With DD-PBE0 on HSE06 geometries, we obtain for the N<sub>O</sub>-Li<sub>Mg</sub> complex in B1 MgO (charge +3, spin 1/2, about Cs symmetry, nucleus: Mg with 6 O at 2.03 to 2.38 Å, 3.3 Å from the atom with the most spin, mean of 2 alike) (remark: the isotropic part lacks core polarization) an isotropic ²⁵Mg hyperfine coupling a of -0.39 MHz and an axial ²⁵Mg hyperfine coupling b (A∥ = a + 2b) of -0.21 MHz.